Simulation summary

Q: What does r²SCAN+rVV10 give for germanium incorporated on the molybdenum sublattice in 3R-MoS$_{2}$?
A: The Q$_{Bader}$(Ge), q = 0 is 1.25 e, the Q$_{Bader}$(Ge), q = -1 is 1.26 e and the Q$_{Bader}$(Ge), q = -2 is 1.27 e.

Task: estimate the r2SCAN meta-GGA result for Ge on Sc's site in ScAl7N8 in Cm (an ordered alloy) (remark: this charge state isn't settled).
Answer: Q$_{Bader}$(Ge), q = +1 2.07 e and Q$_{Bader}$(Ge), q = -1 1.00 e

Task: estimate the r²SCAN+rVV10 result for Ge on Sb's site in zinc-blende InSb in F-43m.
Answer: Q$_{Bader}$(Ge), q = -1 -0.51 e

Task: estimate the r²SCAN+rVV10 result for Ge on Sn's site in α-SnO in P4/nmm.
Answer: Q$_{Bader}$(Ge), q = 0 1.26 e

Task: estimate the r²SCAN+rVV10 result for the reaction Ge (adatom) + Al (top layer) → Ge (top layer) + Al (adatom) (incorporation of an adatom) on clean AlN(10-10) (1.23 nm² cell).
Answer: Bader charge of the Ge atom (as an adatom) 0.09 e and Bader charge of the Ge atom (in the top layer) 1.05 e